Simulation summary

With LDA, we obtain for Sc<sub>2</sub>In<sub>4</sub>Te<sub>3</sub>S<sub>5</sub> [Pm, monoclinic] a density of states within about 0.4 eV of the Fermi level of 0.328 states/eV per atom.
With GGA-PBEsol, we obtain for YNi<sub>4</sub>SnAl<sub>2</sub> [C2/m, monoclinic] a density of states within about 0.4 eV of the Fermi level of 0.637 states/eV per atom.
With r²SCAN, we obtain for Ni-site Li (LiNi) in Ca<sub>2</sub>NiAgC [P4/mmm, tetragonal] (doped with 12.5% lithium) a density of states within about 0.4 eV of the Fermi level of 0.350 states/eV per atom.
Calculations on a neutral Si-on-Ga antisite (SiGa) in PtGaSi [P4/nmm, tetragonal] (calculated in a cell of 24 atoms) with r2SCAN+rVV10+SOC yield a density of states within about 0.4 eV of the Fermi level of 0.269 states/eV per atom.
With r2SCAN+SOC, we obtain for a neutral Sn-on-Pd antisite (SnPd) in PdCuSn<sub>2</sub> [P-3m1, trigonal] (calculated in a cell of 36 atoms) a density of states within about 0.4 eV of the Fermi level of 0.324 states/eV per atom.
Calculations on a neutral Nb-on-vanadium antisite (Nb<sub>V</sub>) in TaNb<sub>2</sub>VN<sub>4</sub> [P-6m2, hexagonal] (calculated in a cell of 32 atoms) with r2SCAN+rVV10 yield a density of states within about 0.4 eV of the Fermi level of 0.128 states/eV per atom.
With HSE, we obtain for a neutral C interstitial in Zr4NbN5 [R-3m] (30-atom cell) a density of states within about 0.4 eV of the Fermi level of 0.249 states/eV per atom.
Calculations on Rh-site Pt (PtRh) (next to 11 Nb and 3 Rh) in Nb<sub>13</sub>Rh<sub>3</sub> [Amm2, orthorhombic] (1 out of 6) with TM yield a density of states within about 0.4 eV of the Fermi level of 0.856 states/eV per atom.
With r2SCAN-L, we obtain for a neutral Si monovacancy (VSi) in Co<sub>3</sub>Si [Fm-3m, cubic] (calculated in a cell of 32 atoms) a density of states within about 0.4 eV of the Fermi level of 0.865 states/eV per atom, a spin polarisation near the Fermi level of -50.51 %, a net spin moment of the cell of 31.76 μB and a largest spin moment on one atom of 1.643 μB.
With GGA-PBEsol, we obtain for a neutral S-on-W antisite in Ta2WMoS8 [P3m1] (48-atom cell) a density of states within about 0.4 eV of the Fermi level of 0.415 states/eV per atom.
With HSE, we obtain for Cl substituting for Se in MoCu3Se4 [P-43m] (1 in 16) a density of states within about 0.4 eV of the Fermi level of 0.514 states/eV per atom.
With r²SCAN, we obtain for a neutral Y-on-La antisite (YLa) (site 5 of 5) in La<sub>12</sub>Y<sub>3</sub>Sc [P4/mmm, tetragonal] (calculated in a cell of 32 atoms) a density of states within about 0.4 eV of the Fermi level of 1.442 states/eV per atom.
With LDA, we obtain for a neutral W monovacancy (v<sub>W</sub>) in V<sub>2</sub>WFe [Fm-3m, cubic] (calculated in a cell of 32 atoms) (remark: doubtful: the average over energy may be far from the value at the Fermi level itself, and can even change the other way) a density of states within about 0.4 eV of the Fermi level of 0.826 states/eV per atom.
With SG4, we obtain for Sc-site Bi (BiSc) in rock salt ScS (1 out of 27) a density of states within about 0.4 eV of the Fermi level of 0.459 states/eV per atom.
With GGA-PBEsol, we obtain for Ga-site Li (LiGa) in MnRh<sub>2</sub>Ga [P4/mmm, tetragonal] (1 out of 8) a density of states within about 0.4 eV of the Fermi level of 0.531 states/eV per atom, a spin polarisation near the Fermi level of 55.91 %, a net spin moment of the cell of 30.83 μB and a largest spin moment on one atom of 3.383 μB.
Calculations on CaMg4Pd2 [P42/mnm] with GGA-PBEsol yield a density of states within about 0.4 eV of the Fermi level of 0.427 states/eV per atom.
With SG4, we obtain for a neutral He interstitial in Ti3WAl2 [P4/mmm] (24-atom cell) a density of states within about 0.4 eV of the Fermi level of 0.728 states/eV per atom.
Calculations on Ca<sub>2</sub>PdAu<sub>3</sub>In<sub>2</sub> [P3m1, trigonal] with GGA-PBEsol yield a density of states within about 0.4 eV of the Fermi level of 0.433 states/eV per atom.
Calculations on a neutral Mg monovacancy (VMg) in Mg<sub>2</sub>Pd<sub>9</sub>In [P4/mmm, tetragonal] (calculated in a cell of 24 atoms) with r2SCAN+SOC yield a density of states within about 0.4 eV of the Fermi level of 0.838 states/eV per atom.
With rMS-RPBEl, we obtain for Sr-site Ba (BaSr) (14-fold site) in Sr<sub>10</sub>Si<sub>10</sub>O [C2/m, monoclinic] (1 out of 20) a density of states within about 0.4 eV of the Fermi level of 0.282 states/eV per atom.
With SG4, we obtain for BaAgF<sub>6</sub> [C2/m, monoclinic] a density of states within about 0.4 eV of the Fermi level of 0.433 states/eV per atom.
With LAK, we obtain for Ag<sub>4</sub>TeSe<sub>5</sub> [I4/m, tetragonal] a density of states within about 0.4 eV of the Fermi level of 0.532 states/eV per atom.
With rev-vdW-DF2, we obtain for Nb4GaC3 [P63/mmc] a density of states within about 0.4 eV of the Fermi level of 0.304 states/eV per atom.
With GGA-PBEsol, we obtain for a neutral Pt-on-Ni antisite (next to 4 Co and 8 Ni) in CoPtNi6 [P4/mmm] (32-atom cell) a density of states within about 0.4 eV of the Fermi level of 1.388 states/eV per atom, a spin polarisation near the Fermi level of -56.92 %, a net spin moment of the cell of 23.22 μB and a largest spin moment on one atom of 1.796 μB.